Formula & Symmetry & System & Functional & Remark & Result \\
\hline
PdAg$_{5}$Sn$_{2}$ & P3m1, no. 156 & - & GGA-PBEsol & - & unit-cell edge length a 3.064 Å; lattice constant c 18.11 Å; density ρ 9.962 g/cm^3; avg. NN distance r$_{NN}$ 2.817 Å; minimum interatomic distance 2.698 Å \\
LaPdIn(10$\bar{1}$0) & P$\bar{6}$2m, no. 189 & t$_{film}$ = 6.6 Å & GGA-PBEsol & - & surface energy γ 1.18 J/m2 \\
CrMnSb$_{2}$O$_{8}$ & Cmmm, no. 65 & neutral helium interstitial, supercell size: 24 atoms, reference: pure elements & r²SCAN & not the ground state & defect formation energy 1.69 eV \\
lithium indium tungstate & C2/c, no. 15 & chlorine incorporated on the oxygen sublattice (site 4 of 4), substitution level 1/32 & HSE & - & unit-cell edge length a 9.705 Å; unit cell dimension b 11.71 Å; lattice constant c 5.017 Å; mean dopant–neighbour distance over the 3 closest atoms 2.412 Å; lattice volume change on a per-atom basis 2.258 % \\
WCo$_{3}$(1 0 0) & Pmmn, no. 59 & t$_{film}$ = 4.0 Å & r²SCAN & - & work function 5.01 eV \\
TlMnVCl$_{6}$ & P312, no. 149 & - & GGA-PBEsol & - & softest optical mode frequency at q = 0 (negative if unstable) 41.24 cm⁻¹ \\
CaCu$_{4}$Al$_{8}$ & C2/m, no. 12 & tin incorporated on the aluminum sublattice (14-fold site), substitution level 1/16 & r2SCAN+SOC & - & DOS within ~0.4 eV of E$_{F}$ 0.235 states/eV per atom \\
Ti$_{6}$TaSiC$_{4}$ & P$\bar{6}$m2, no. 187 & niobium incorporated on the tantalum sublattice, substitution level 1/4 & HSE03 & - & DOS within ~0.4 eV of E$_{F}$ 0.387 states/eV per atom \\
IrIn$_{3}$(1 1 0) & Pnma, no. 62 & t$_{film}$ = 13.9 Å & HSE & - & work function 4.19 eV \\
Co$_{13}$Ga$_{3}$ & Amm2, no. 38 & aluminum incorporated on the gallium sublattice (next to 11 Co and 1 Ga), substitution level 1/6 & GGA-PBEsol & - & unit-cell edge length a 7.152 Å; unit cell dimension b 6.770 Å; lattice constant c 7.172 Å; mean dopant–neighbour distance over the 12 closest atoms 2.508 Å; lattice volume change on a per-atom basis -0.125 % \\
NdPt2 & Fd-3m & Gd substituting for Nd, 1 in 8 & GGA-PBEsol & - & energy of substitution -0.23 eV \\
Cs$_{2}$SnBr$_{2}$Cl$_{2}$I$_{2}$ & Fmmm, no. 69 & - & r²SCAN & doubtful & harmonic mean of the directional hole effective masses 0.990 m_e \\
HfZrBi(1 0 0) & I4mm, no. 107 & t$_{film}$ = 11.2 Å & r²SCAN & - & surface energy γ 1.58 J/m2 \\
monoclinic lithium barium phosphate & - & - & HISS & - & computed widest gap in the density of states around E$_{F}$ 7.230 eV; computed E$_{gap}$ (HOMO-LUMO) 7.230 eV \\
BaPdZnAl(11$\bar{2}$0) & R3m, no. 160 & t$_{film}$ = 10.9 Å & LDA & - & work function 2.99 eV \\
Au$_{2}$Bi$_{3}$ & P6$_{3}$/mmc, no. 194 & neutral bismuth vacancy defect (6-fold site), supercell size: 30 atoms, chemical potential limit: Au-rich & r²SCAN & - & defect formation energy 0.86 eV \\
Al2S3 & R-3c & - & r²SCAN & - & G$_{H}$ 60.36 GPa; polycrystalline Young's modulus (Hill) 152.3 GPa; elastic constant C$_{11}$ 194.6 GPa; elastic constant C$_{12}$ 71.80 GPa; elastic constant C$_{13}$ 56.72 GPa; elastic constant C$_{33}$ 199.5 GPa \\
tetragonal spinel CuRh$_{2}$O$_{4}$ & - & selenium incorporated on the oxygen sublattice, substitution level 1/16 & LDA & - & DOS within ~0.4 eV of E$_{F}$ 0.872 states/eV per atom; total magnetic moment per cell 0.002 Bohr magnetons; largest on-site spin moment 0.001 Bohr magnetons \\
Bi$_{2}$Si$_{3}$O$_{9}$ & P6$_{3}$/m, no. 176 & - & AM05 & doubtful: it includes the strain energy of another functional's geometry & E$_{form}$ -2.25 eV per atom \\
Na2ZrTeO6 & R-3 & - & HSE & - & unit-cell edge length a 5.513 Å; lattice constant c 13.61 Å; density ρ 5.016 g/cm^3; avg. NN distance r$_{NN}$ 2.018 Å; minimum interatomic distance 1.905 Å \\
Co$_{2}$PtNi$_{4}$(0 1 0) & Imm2, no. 44 & t$_{film}$ = 8.7 Å & AM05 & doubtful: it includes the strain energy of another functional's geometry & surface energy γ 2.86 J/m2 \\
W2RuNi & - & (100) film, about 8 Å thick ({110} on the underlying tetragonal axes), with Co for the outermost Ni & HISS & - & DOS within ~0.2 eV of E$_{F}$ 0.655 states/eV per atom \\
Ba2NiCu & R3m & (11-20) surface, 8.6 Å film & GGA-PBEsol & - & work function 2.56 eV \\
SrRhGa(1 0 0) & P4/nmm, no. 129 & t$_{film}$ = 8.7 Å & r2SCAN+SOC & - & work function 3.03 eV \\